DFT results

According to RPBE//rev-vdW-DF2, MoO₂Br₂ on CO/Mo(321) at a precoverage of 7.2 CO/nm² (periodic surface cell of 1.11 square nanometres) (remark: the same calculation in rev-vdW-DF2 missed its lab check on clean surfaces; the layer rearranges into a higher form than its reference, and a lower one may exist; it may split as it lands) has an adsorption energy (negative if bound) of -2.45 eV.